DFT results

compound, space group, system, method, remark, mean outward shift of the defect site's first shell of neighbours [Å], largest shift of a host atom [Å]
Al4PAsSb2, #82, "neutral Sb-site vacancy (site 2 of 2), 40 atoms per supercell", DFT (r2SCAN), -, -0.287, 0.324
Mg2Pd5Au5, #12, "neutral antisite Pd on the Mg sublattice, 36 atoms per supercell", DFT (r2SCAN), -, 0.007, 0.033
Ti3Co2Ga3, #157, "neutral Co-site vacancy, 24 atoms per supercell", DFT (r2SCAN), -, -0.028, 0.094
Pd2CuIn, #139, "neutral antisite Pd on the Cu sublattice, 32 atoms per supercell", DFT (r2SCAN), -, 0.024, 0.060
YSc3In2N6, P3m1, "neutral Sc-on-In antisite (site 1 of 2), 48-atom cell", DFT (r2SCAN), -, -0.035, 0.050
Ga2AlAsSb2, #6, "neutral Al-site vacancy (next to 1 As and 3 Sb), 24 atoms per supercell", DFT (r2SCAN), -, -0.180, 0.273
MnPt2Ni5, #47, "neutral Ni-site vacancy (site 1 of 4), 32 atoms per supercell", DFT-PBEsol, -, -0.020, 0.056
PdCuGaO4, #74, "neutral antisite Ga on the Cu sublattice, 28 atoms per supercell", DFT (r2SCAN), -, -0.116, 0.135
RhPt2Zn, #139, "neutral Pt-site vacancy, 32 atoms per supercell", DFT (r2SCAN), -, -0.050, 0.082
Al2S2Se, #109, "neutral antisite S on the Se sublattice, 40 atoms per supercell", hybrid DFT (HSE06), -, -0.033, 0.043
PbSnSeTe, #10, "neutral antisite Te on the Sn sublattice, 32 atoms per supercell", DFT (r2SCAN), -, 0.127, 0.377
Li4RuH6, #167, "neutral Ru-site vacancy, 44 atoms per supercell", DFT (r2SCAN), -, 0.230, 0.381
NbOsSb, #216, "neutral antisite Os on the Sb sublattice, 24 atoms per supercell", DFT (r2SCAN), -, -0.106, 0.106
NaCl-type CeN, -, "neutral Ce-site vacancy, 32 atoms per supercell", DFT-PBEsol, -, 0.208, 0.208
MgTiCu4, #216, "neutral Mg-site vacancy, 24 atoms per supercell", DFT (r2SCAN), -, -0.067, 0.331
Cu4In3AlO8, #12, "neutral In-site vacancy (site 1 of 2), 32 atoms per supercell", DFT (r2SCAN), -, 0.177, 0.385
Rh2NiInB, P4/mmm, "neutral In-on-Rh antisite, 30-atom cell", DFT (r2SCAN), -, 0.111, 0.210
ScNi4As2, #136, "neutral As-site vacancy, 28 atoms per supercell", DFT (r2SCAN), -, -0.082, 0.510
MgPd6Zn5, #65, "neutral antisite Mg on the Zn sublattice (site 3 of 3), 36 atoms per supercell", DFT (r2SCAN), -, 0.024, 0.043
NbPd5Zn, P4/mmm, "neutral Zn vacancy, 28-atom cell", DFT (r2SCAN), -, -0.053, 0.053
Na4CoO4, #2, "neutral Na-site vacancy (site 1 of 4), 36 atoms per supercell", DFT (r2SCAN), not the ground state, 0.138, 0.232
VMoP2, #164, "neutral vanadium-site vacancy, 36 atoms per supercell", DFT (r2SCAN), -, -0.041, 0.062
Ca7In3O2, #65, "neutral In-site vacancy (next to 10 Ca and 2 In), 24 atoms per supercell", DFT (r2SCAN), -, 0.027, 0.108
Hf2ZrC3, #164, "neutral Zr-site vacancy, 36 atoms per supercell", DFT (r2SCAN), -, 0.133, 0.138